Calculated properties

| Crystal | Space group | Theory | Result |
|---|---|---|---|
| Cl4NaSc | No. 60 | HSE06 | energy of formation -2.21 eV/atom |
| As4Os | No. 12 | r2SCAN | lattice thermal conductivity along a at 300 K by the Boltzmann equation in r2SCAN 25.88 W/(m K); lattice thermal conductivity along b at 300 K by the Boltzmann equation in r2SCAN 31.09 W/(m K); lattice thermal conductivity along c at 300 K by the Boltzmann equation in r2SCAN 21.59 W/(m K); free path beyond which half of the heat is carried at 300 K by the Boltzmann equation in r2SCAN 89.0 nm; mean lattice thermal conductivity with one isotope of each element at 300 K by the Boltzmann equation in r2SCAN 26.53 W/(m K); share of the heat-carrying phonons' scattering that is by four-phonon collisions at 300 K by the Boltzmann equation in r2SCAN 3.3 % |